LiZn₂GaO₄ (I4̄2m, no. 121)
functional: OFR2
electron effective mass m*: 0.27 m₀

MgScInSiO6 (R3), on the lattice of MgAlInSiO6
functional: r²SCAN
electron effective mass m*: 0.47 m₀

Sc₂In₂P₃F₃ (C2, no. 5), -1.5% axial strain in the [010] direction
functional: r²SCAN
electron effective mass m*: 0.28 m₀

Ba₂PbTe₃ (P3̄m1, no. 164), under biaxial strain of +2% in the (0001) plane
functional: GGA-PBEsol
electron effective mass m*: 0.25 m₀

RbYbO₂ (R3̄m, no. 166)
functional: GGA-PBEsol
electron effective mass m*: 0.55 m₀

Sr₂GeO₂Se₂ (C2/m, no. 12), with the lattice vectors of Sr₂GeO₂S₂
functional: r²SCAN
remark: doubtful
electron effective mass m*: 1.06 m₀

GeC (germanium carbide) (R3m, no. 160)
functional: GGA-PBEsol
electron effective mass m*: 0.38 m₀

ordered Cd₀.₂₅Mg₀.₇₅O (R3̄m, no. 166)
functional: HSE
electron effective mass m*: 0.40 m₀

NaLi2AcBi2 (P-3m1)
functional: r²SCAN
electron effective mass m*: 0.41 m₀

AuPbSeF (P4/nmm)
functional: LDA
electron effective mass m*: 0.30 m₀

chalcopyrite copper aluminum disulfide, strained +2.25% in shear between [100] and [001]
functional: HSE
remark: doubtful: the result may have an error that comes from the set-up or the analysis
electron effective mass m*: 0.30 m₀
observed: unstrained CuAlS2 (I-42d): electron mass 0.12 m_e (single crystal, exciton reflectivity analysis)

beta-tetrathiafulvalene (C₆H₄S₄), P = 1.5 GPa
functional: LDA
remark: doubtful
electron effective mass m*: 3.00 m₀

La₄Ti₃O₁₂ (R3̄, no. 148), strained +1.8% in shear between [112̄0] and [11̄00]
functional: GGA-PBEsol
electron effective mass m*: 1.54 m₀

B₆NP₅ (Pmm2, no. 25), under biaxial strain of +3% in the (001) plane
functional: GGA-PBEsol
electron effective mass m*: 0.44 m₀

Ca₂ScAsO₆ (Fm3̄m, no. 225)
functional: MS-PBEl
electron effective mass m*: 0.55 m₀

ZnI2, sheet
functional: WC
electron effective mass m*: 0.38 m₀

Ga₂SiO₅ (Pnma, no. 62), P = 6 GPa
functional: r²SCAN
electron effective mass m*: 0.37 m₀

C₈H₈BrNO₂ (P2₁, no. 4), strained +4.5% in shear between [100] and [010]
functional: r²SCAN+D3(BJ)
remark: doubtful
electron effective mass m*: 5.48 m₀

ZnTe (zinc telluride) (P6₄22, no. 181), under biaxial strain of -1.2% in the (112̄0) plane
functional: r²SCAN
electron effective mass m*: 0.09 m₀
observed: unstrained ZnTe (F-43m): electron mass 0.12 m_e (weighted average over directions)

C₁₂H₁₂F₄CuN₂ (P1̄, no. 2)
functional: HSE06+D3(BJ)
remark: doubtful
electron effective mass m*: 1.83 m₀

KNa2AgO2 (I4/mmm)
functional: r²SCAN
electron effective mass m*: 0.91 m₀

CaNiBr6 (R-3)
functional: GGA-PBEsol
electron effective mass m*: 2.10 m₀

C₄H₅BrClN₃ (P1̄, no. 2), under biaxial strain of +1.5% in the (001) plane
functional: r²SCAN+rVV10
electron effective mass m*: 3.41 m₀

La₂ScAlO₆ (P6̄m2, no. 187)
functional: HSE
electron effective mass m*: 0.55 m₀

HgSc4As4Se (R3m)
functional: mBEEF
remark: doubtful
electron effective mass m*: 0.38 m₀

LaLuO₃ (lanthanum lutetium oxide) (P3m1, no. 156)
functional: r²SCAN
electron effective mass m*: 1.16 m₀

C₁₃H₁₁Br₂N₂Sb (Cm, no. 8)
functional: LAK
remark: doubtful
electron effective mass m*: 3.22 m₀

BaCuPS4 (I-4)
functional: GGA-PBEsol
electron effective mass m*: 1.42 m₀

ilmenite-type MgGeO3 (R-3), -1% uniaxial strain along [0001]
functional: HSE
electron effective mass m*: 0.35 m₀

CClN (Pmmn, no. 59), P = 1.5 GPa
functional: r²SCAN+D3(BJ)
electron effective mass m*: 0.83 m₀

Cd₂InTaO₆ (R3, no. 146)
functional: HISS
electron effective mass m*: 0.35 m₀

Mn₃Al₃SiGe₂ (Aem2, no. 39)
functional: GGA-PBEsol
electron effective mass m*: 0.95 m₀